Computed values

## monoclinic Sm₂IrAg in No. 11
PBEsol results
bulk modulus: 75 GPa

## tetragonal ScPd₄Cd₃ in No. 139
r²SCAN results
bulk modulus: 127 GPa